bare TiN(100), reaction Ru(dmbd)(CO)3 → Ru(dmbd)(CO)2* + CO* (dissociative adsorption; dmbd = 2,3-dimethylbutadiene), 1.16 nm² cell / rev-vdW-DF2//r²SCAN+rVV10 (remark: not checked against measurements) / adsorption energy before reaction (negative if bound) -1.26 eV
Si0.5Ge0.5(100)-(2×1), with one F on each dimer atom, etch step (*Si)GeF3 + HF(g) → *SiH + GeF4(g) (HF breaking the last Ge-Si back bond; once the site has reacted with 2 F2), at a site where one Ge atom starts bonded to F at 1.70, F at 1.74, F at 1.75, Si at 2.38 Å, 1.22 nm² cell / r²SCAN+rVV10 (remark: not checked against measurements; one random arrangement of the alloy) / adsorption energy before reaction (negative if bound) -0.39 eV / reaction energy (from the separated reactants to the separated products) 0.05 eV / reaction energy (from the separated reactants to the adsorbed products, before desorption) -0.48 eV / desorption energy of the gaseous product 0.53 eV
Si(100)-(2×1), with one H on each dimer atom, reaction Si-H* + AlEt3 → Si-AlEt2* + C2H6 (ligand exchange on a hydrogen-ended surface), 1.18 nm² cell / r²SCAN+rVV10 (remark: not checked against measurements) / adsorption energy before reaction (negative if bound) -0.68 eV / reaction energy (from the separated reactants to the separated products) -0.91 eV / reaction energy (from the separated reactants to the adsorbed products, before desorption) -1.18 eV / desorption energy of the gaseous product 0.27 eV
β-Si3N4 (0001) surface with NH2 and NH densities of 6.0 and 6.0 nm⁻², respectively, reaction N-H* + B2H6 → N-B2H5* + H2 (first ligand exchange), in-plane supercell area 1.50 nm² / ωB97M-V//r²SCAN+rVV10 (remark: not checked against measurements) / adsorption energy before reaction (negative if bound) -0.35 eV / reaction energy (from the separated reactants to the separated products, at the best site found) -1.29 eV
amorphous InGaZnO4 with 6.9 OH per nm², reaction O-H* + AlMe3 → O-AlMe2* + CH4 (first ligand exchange), 1.16 nm² cell / rev-vdW-DF2//r²SCAN+rVV10 (remark: not checked against measurements; one patch of a glass that a learned potential made) / adsorption energy before reaction (negative if bound) -1.59 eV / reaction energy (from the separated reactants to the separated products) -2.85 eV / reaction energy (from the separated reactants to the separated products, at the best site found) -2.97 eV / reaction energy (from the separated reactants to the adsorbed products, before desorption) -3.07 eV / desorption energy of the gaseous product 0.22 eV
α-quartz SiO2(0001) with 9.7 F per nm², etch step (*O)2SiF2 + HCl(g) → (*O)SiClF2 + *OH (HCl breaking the Si-O back bond), 1.44 nm² cell / HSE06-D3(BJ)//r²SCAN+rVV10 with a CCSD(T) cluster correction (remark: not checked against measurements) / adsorption energy before reaction (negative if bound) -0.19 eV / reaction energy (from the separated reactants to the product) 0.70 eV
otherwise H-covered InN(0001), reaction H2(g) + CH3* → H* + CH4(g) (exchange with a surface group; the molecule's H atom bonds to the surface group's C atom, and the rest of the molecule stays on the surface) at a surface In atom, H on three top atoms in four, a neighbouring In bears H, 1.30 nm² cell / r²SCAN+rVV10 (remark: not checked against measurements) / adsorption energy before reaction (negative if bound) -0.18 eV / reaction energy (from the separated reactants to the separated products) -0.26 eV / reaction energy (from the separated reactants to the adsorbed products, before desorption) -0.63 eV / desorption energy of the gaseous product 0.37 eV
GaN(10-10) facet whose top Ga atoms each carry one NH2 and whose top N atoms each carry one H, etch step *Ga + *NH2 + HF(g) → *Ga-F + NH3(g) (HF turning NH2 into NH3), A_cell = 0.99 nm² / RPBE//r²SCAN+rVV10 (remark: not checked against measurements) / adsorption energy before reaction (negative if bound) -0.28 eV / reaction energy (from the separated reactants to the separated products) -1.08 eV / reaction energy (from the separated reactants to the adsorbed products, before desorption) -1.09 eV / desorption energy of the gaseous product 0.01 eV
otherwise H-covered 4H-SiC(000-1) with bilayer steps, reaction SiHCl3(g) → SiHCl2* + Cl* (dissociative adsorption; SiHCl2 goes to the C atom and Cl to the Si atom) at an atom of a step's edge and the lower terrace's nearest (bare Si and bare C), 2.62 nm² cell / rev-vdW-DF2//r²SCAN+rVV10 (remark: not checked against measurements) / adsorption energy before reaction (negative if bound) -0.61 eV / reaction energy (from the separated reactants to the product) -1.98 eV
HfF4(100) with one added HfF4 unit, ligand transfer F* + AlCl(CH3)2 → CH3* + AlFCl(CH3), which hands CH3 to the added Hf atom (originally bonded to 6 F), 1.52 nm² cell / r²SCAN+rVV10 (remark: not checked against measurements) / adsorption energy before reaction (negative if bound) -1.94 eV / reaction energy (from the separated reactants to the separated products) 0.37 eV / reaction energy (from the separated reactants to the adsorbed products, before desorption) -1.18 eV / desorption energy of the gaseous product 1.55 eV
bare monoclinic ZrO2(-111), etch step CH3F(g) → CH3 (on 1 O) + F (on 1 Zr) (CH3F breaking its C-F bond), 1.33 nm² cell / RPBE//r²SCAN+rVV10 (remark: not checked against measurements) / adsorption energy before reaction (negative if bound) -0.11 eV / reaction energy (from the separated reactants to the product) -1.18 eV
MgF2(110) facet, ligand transfer F* + SiHCl(CH3)2 → Cl* + SiHF(CH3)2, which hands Cl to a top Mg atom (originally bonded to 5 F), 1.58 nm² slab cell / HSE06-D3(BJ)//r²SCAN+rVV10 (remark: not checked against measurements) / adsorption energy before reaction (negative if bound) -1.07 eV / reaction energy (from the separated reactants to the adsorbed products, before desorption) -0.65 eV
fluorinated wurtzite ZnO(10-10), with 11.9 F per nm², ligand transfer F* + SiCl4 → Cl* + SiFCl3, which hands Cl to a top Zn atom (originally bonded to 4 F and 1 O), 1.34 nm² cell / ωB97M-V//r²SCAN+rVV10 (remark: not checked against measurements; the surface is metastable, as it has a lower form) / adsorption energy before reaction (negative if bound) -0.53 eV / reaction energy (from the separated reactants to the separated products) -1.05 eV / reaction energy (from the separated reactants to the adsorbed products, before desorption) -1.50 eV / desorption energy of the gaseous product 0.45 eV
bare rutile TiO2(110), etch step CCl4(g) → CCl2 (on 1 O) + 2 Cl (each on 1 Ti) (CCl4 breaking its C-Cl bond), 1.15 nm² cell / RPBE//r²SCAN+rVV10 (remark: not checked against measurements; sensitive to the slab's thickness) / adsorption energy before reaction (negative if bound) 0.45 eV / reaction energy (from the separated reactants to the product) -1.25 eV
slab of Ge(110) whose top-layer atoms are each capped with one H, etch step (*Ge)(*GeH)2GeH + HBr(g) → (*Ge)(*GeH)GeHBr + *GeH2 (HBr breaking the Ge-Ge chain bond), A_cell = 1.36 nm² / r²SCAN+rVV10 (remark: not checked against measurements) / adsorption energy before reaction (negative if bound) -0.16 eV / reaction energy (from the separated reactants to the product) 0.26 eV
clean Pt(111), reaction Mo(CO)6 → Mo(CO)5* + CO* (dissociative adsorption), in-plane supercell area 1.07 nm² / rev-vdW-DF2//r²SCAN+rVV10 (remark: not checked against measurements; its electronic state is in doubt) / adsorption energy before reaction (negative if bound) -2.25 eV / reaction energy (from the separated reactants to the product) -3.13 eV / reaction energy (from the separated reactants to the product, at the best site found) -3.34 eV
bare Ru(0001), reaction MoO2Cl2 → MoOCl2* + O* (dissociative adsorption), 1.01 nm² cell / rev-vdW-DF2//r²SCAN+rVV10 (remark: not checked against measurements) / adsorption energy before reaction (negative if bound) -3.12 eV / reaction energy (from the separated reactants to the product, at the best site found) -2.93 eV
hydroxylated α-Al2O3(0001) surface (15.3 bridging OH nm⁻²), reaction O-H* + ZrCp(NMe2)3 → O-Zr(C5H5)(NMe2)2* + HNMe2 (first ligand exchange), in-plane supercell area 1.37 nm² / r²SCAN+rVV10 (remark: not checked against measurements) / adsorption energy before reaction (negative if bound) -1.04 eV / reaction energy (from the separated reactants to the separated products) -0.72 eV / reaction energy (from the separated reactants to the separated products, at the best site found) -1.34 eV / reaction energy (from the separated reactants to the adsorbed products, before desorption) -0.32 eV
2×1-reconstructed clean Ge(001), reaction PH3(g) → PH2* + H* (dissociative adsorption; PH2 goes to the Ge atom and H to the Sn atom) at neighbouring atoms of two dimers in one row (bare Ge and bare Sn), in-plane supercell area 2.56 nm² / rev-vdW-DF2//r²SCAN+rVV10 (remark: not checked against measurements) / adsorption energy before reaction (negative if bound) -0.81 eV / reaction energy (from the separated reactants to the product) -0.63 eV
hydroxylated (0001) slab of hexagonal La2O3 bearing 10.0 OH per square nanometer of surface, reaction O-H* + AlMe2Cl → O-AlMeCl* + CH4 (first ligand exchange), in-plane supercell area 1.20 nm² / r²SCAN+rVV10 (remark: not checked against measurements) / adsorption energy before reaction (negative if bound) -2.82 eV / reaction energy (from the separated reactants to the separated products) -3.73 eV / reaction energy (from the separated reactants to the adsorbed products, before desorption) -3.94 eV / desorption energy of the gaseous product 0.20 eV
clean Mo(110), reaction AlHMe2 → AlMe2* + H* (dissociative adsorption), in-plane supercell area 1.12 nm² / RPBE//r²SCAN+rVV10 (remark: not checked against measurements) / adsorption energy before reaction (negative if bound) -1.72 eV / reaction energy (from the separated reactants to the product) -1.75 eV
Si0.75Ge0.25 (001) 2x1, clean, fully strained to Si, in-plane strain −1.0%, reaction SiH4(g) → SiH3* + H* (dissociative adsorption; SiH3 goes to the Ge atom and H to the Si atom) at the two atoms of one dimer (bare Si and bare Ge), in-plane supercell area 2.36 nm² / rev-vdW-DF2//r²SCAN+rVV10 (remark: not checked against measurements; one random arrangement of the alloy) / adsorption energy before reaction (negative if bound) -0.38 eV / reaction energy (from the separated reactants to the product) -1.60 eV
hydroxylated bixbyite In2O3(111), OH_br density = 3.4 nm⁻² (br = bridging), reaction O-H* + Ti(OiPr)4 → O-Ti(OiPr)3* + iPrOH (first ligand exchange), in-plane supercell area 1.78 nm² / HSE06-D3(BJ)//r²SCAN+rVV10 (remark: not checked against measurements) / adsorption energy before reaction (negative if bound) -2.41 eV / reaction energy (from the separated reactants to the separated products) -1.61 eV / reaction energy (from the separated reactants to the separated products, at the best site found) -1.97 eV / reaction energy (from the separated reactants to the adsorbed products, before desorption) -3.05 eV / desorption energy of the gaseous product 1.44 eV
chlorinated monoclinic HfO2(-111), with 9.2 Cl per nm², ligand transfer Cl* + Hacac → acac* + HCl, which hands acac to a top Hf atom (originally bonded to 4 O and 3 Cl), 1.31 nm² cell / HSE06-D3(BJ)//r²SCAN+rVV10 (remark: not checked against measurements; includes the strain of a crowded layer) / adsorption energy before reaction (negative if bound) -0.62 eV